gaseous SiCl2(SMe2), name: dichloro(dimethyl sulfide)silicon
functional: r2SCAN-D4//ωB97X-D3(BJ)
remark: not checked against measurements
IP_vert: 8.04 eV
adiabatic ionization energy (AIE): 7.34 eV
AEA to a weakly bound anionic complex of fragments: 0.83 eV
anion vertical detachment energy (anion consists of loosely bound fragments): 1.85 eV

(Gd, Ta) co-doped monoclinic HfO2 (P21/c) with 6.25% Gd and 6.25% Ta on the cation sites, zero pressure, one Hf28Gd2Ta2O64 SQS
functional: HSE06 on r2SCAN+rVV10 geometries
remark: not checked against measurements; 4f levels left out
HOMO offset relative to the polar orthorhombic Pca2_1 phase, with levels aligned at the anions: 0.02 eV
conduction band edge relative to that of the polar Pca21 phase, with levels aligned at the anions: -0.12 eV

NO adsorbed on a bare TiSi2 (C54) (001) slab, coverage 0.64 per nm², reacted: split into N (on Si and Ti) and O (on Si and Ti), 1 N-O bond opened
functional: RPBE
remark: not checked against measurements; the thin slab distorts; the surface is metastable, as it has a lower form; other products may be lower
reactive adsorption energy relative to the gas-phase molecule (negative = exothermic): -5.62 eV

2H-WS2 (P63/mmc) with a substitutional N_S density of 5.7×10²⁰ cm⁻³ (1.56% of the S sublattice), layered bulk, periodic dopants (q = 0), undoped r2SCAN+rVV10 cell, w/o SOC
functional: TASK on r2SCAN+rVV10 geometries
remark: not checked against measurements
doping-induced valence band edge shift (aligned at the host cores): 0.148 eV
spectral weight retained by the valence band edge: 86 %
N contribution to the valence band maximum: 4.1 %
ΔE_CBM (doped minus undoped, host cores aligned): 0.047 eV
spectral weight retained by the conduction band edge: 95 %
N character of the CBM: 0.2 %

amorphous In-Zn mixed oxide with a molar In-to-Zn ratio of 2:1, In atom (neighbours O at 2.13, 2.13, 2.14, 2.17 and 2.22 Å; nearest metal In at 3.19 Å; 2.17 Å from the defect) at an O vacancy (charge +1; the missing O was bonded to 3 In; nearest metals In at 1.9 Å, In at 2.1 Å, In at 2.2 Å, Zn at 3.5 Å and Zn at 3.6 Å)
functional: LAK on r2SCAN geometries
remark: a learned potential made the glass; the structure isn't a minimum in HSE06; it may ionize in a larger cell; this form is never the stable one in HSE06
s-like net spin within the atom's PAW radius: 0.008 electrons
atomic p spin population (PAW sphere): 0.006 electrons
d spin density integrated over the atom's PAW sphere: 0.004 electrons

non-crystalline InGaZnO4, O atom (bonded to 2 In and 1 Ga at 1.80 to 2.39 Å), undefected host, quenched structure no. 3
functional: LAK on r2SCAN geometries
remark: such values missed their lab check; a learned potential made the glass
¹⁷O C_Q: 4.00 MHz

porous methylated silica glass (SiCOH) containing two CH3 groups per three Si (modeled by Si27C18O45H54), one H2O molecule, most stable location in one simulation box, center-to-nearest-atom distance in undisturbed glass: 2.77 Å, shortest contact: H···O 2.15 Å
functional: r2SCAN+rVV10
remark: not checked against measurements; the glass is a bond-switching model
gas insertion energy E_ins (w.r.t. the free gas, negative for binding): -0.46 eV
zero-point vibrational energy (ZPVE) correction to the solution energy: 0.07 eV

bare W(110), one impact of a neutral 25 eV Ar atom, incident along the normal, aimed at a point 0.1 Å from the middle of the widest gap between the top atoms, on a line that passes 1.57 Å from W at the top and 1.73 Å from W at the top, slab at 0 K
functional: r2SCAN molecular dynamics
remark: not checked against measurements; one trajectory, not a mean
outgoing kinetic energy of the scattered argon projectile: 4.79 eV
Ar energy retention on reflection: 19.2 %
polar exit angle θf of scattered Ar, measured from the normal: 6 degrees
deflection angle of the reflected Ar from its incoming direction: 174 degrees

Y/Nb co-substituted Pca2₁ ZrO2 (Y on 6.25% of cation sites, Nb on 6.25% of cation sites), -2% biaxially strained (001) film, disorder represented by a single Zr28Y2Nb2O64 SQS, concerted polarization flip via Pbcm as the oxygens pass between cations from one side of their plane to the other
functional: DFT-LDA
remark: not checked against measurements
ferroelectric switching barrier: 117.1 meV per formula unit
relative energy of the reversed state (initial state = 0, dopants not redistributed): 0.1 meV per formula unit
Ps = ΔP/2 along the c axis: 65.9 μC/cm²

β-Si3N4(0001) with 6.0 NH2 and 6.0 NH per nm², band of the bend of NH bonded to two Si (one mode per cell) at the reacting site before the step N-H* + SiH3(NiPr2) → N-SiH3* + HNiPr2, 1.5 nm² cell
functional: rev-vdW-DF2
remark: such values missed their lab check in r2SCAN+rVV10
harmonic wavenumber: 1189 cm⁻¹

amorphous indium gallium zinc oxide with an atomic ratio of In:Ga:Zn = 3:1:1, In atom (bonded to 6 O; 3.64 Å from the defect) at an O vacancy holding one H (charge +1; as H on metal; the missing O was bonded to 3 In and 1 Ga; nearest metals Ga at 1.7 Å, In at 2.3 Å, In at 2.6 Å, In at 2.7 Å and In at 3.3 Å)
functional: r2SCAN meta-GGA
remark: such values missed their lab check, which had only other elements; a learned potential made the glass
indium-115 quadrupolar coupling C_Q: -180 MHz
quadrupole asymmetry parameter η: 0.31

gaseous NiF(OH)⁺, quartet, cation of: fluoro(hydroxo)nickel
functional: ωB97X-D3(BJ)
Ni Hirshfeld charge: 0.92 e
F Hirshfeld charge: -0.13 e
Hirshfeld partial charge of the OH fragment: 0.21 e
unpaired spin population on nickel from Hirshfeld analysis: 1.93
unpaired spin population on fluorine from Hirshfeld analysis: 0.33
Hirshfeld Nα − Nβ for the hydroxo ligand: 0.75

HfGe2 (Cmcm), r2SCAN structure, axes c < a < b
functional: r2SCAN+SOC + Boltzmann transport with a constant mean free path
remark: the same calculation in r2SCAN missed its lab check; so anisotropic that a polycrystal's value can lie far from the mean
apparent carrier concentration from the magnitude of the mean Hall coefficient at 295 K: 0.309 ×10²² cm⁻³
μH(295 K) per nm of mean free path: 8.58 cm2/V·s

metathesis reaction HfCl4 + Si2H6 → HfHCl3 + SiH3SiH2Cl in the gas phase
functional: transition-state theory with Eckart tunneling on ωB97M-V//ωB97X-D3(BJ)
remark: not checked against measurements
log10 per-collision reaction probability (HPL, 100 °C): -20.8
log10 per-collision reaction probability (HPL, 200 °C): -17.5
log10 per-collision reaction probability (HPL, 300 °C): -15.3
log10 per-collision reaction probability (HPL, 400 °C): -13.8

hexagonal SiC (4H, P6₃mc) with 3.0×10²¹ Al atoms/cm³ occupying 6.25% of the C positions, charge-neutral periodic doping, hexagonal site bonded to 4 silicon atoms, cell fixed to the undoped r2SCAN lattice, dopant site symmetry 3m, no spin-orbit interaction
functional: HSE06 on r2SCAN geometries
remark: not checked against measurements; another form is close in energy, and other methods may prefer it; one dopant per cell can't show mixed charge states
no. of free carriers per dopant (host conduction or valence band): 0.00

N on O's site in amorphous In-Ga-Zn oxide (In:Ga:Zn = 2:1:1), at an O site originally bonded to Ga at 1.86 Å, Ga at 1.90 Å, In at 2.05 Å
functional: HSE06 hybrid DFT
remark: a learned potential made the glass; not checked against measurements, and a related check on crystals missed; the RPA puts such levels lower in energy; one site in one model
(-/+) thermodynamic transition level below the conduction band edge: 0.69 eV